{"compound": "tetragonal CoLaCaO4", "space_group": "I4mm", "method": "r2SCAN+U", "elastic constant (C11) [GPa]": 342, "elastic constant (C12) [GPa]": 63.6, "elastic constant (C13) [GPa]": 105, "elastic constant (C33) [GPa]": 301, "elastic constant (C44) [GPa]": 86.6, "elastic constant (C66) [GPa]": 79.8}
{"compound": "tetragonal Ir4SiP", "space_group": "P4/mmm", "method": "r2SCAN meta-GGA", "calculated band gap with spin-orbit coupling [eV]": 0.00}
{"compound": "monoclinic Hf5GaS8", "space_group": "C2/m", "method": "r2SCAN meta-GGA", "interband ε2 (0.5 eV)": 37, "interband ε2 (0.75 eV)": 22, "interband ε2 (1 eV)": 18, "interband ε2 (1.25 eV)": 14, "interband ε2 (1.5 eV)": 11, "interband ε2 (2 eV)": 4.3}
{"compound": "Pd2Se3", "space_group": "Pbcn", "method": "r2SCAN meta-GGA", "states at the Fermi level [per eV per atom]": 0.49}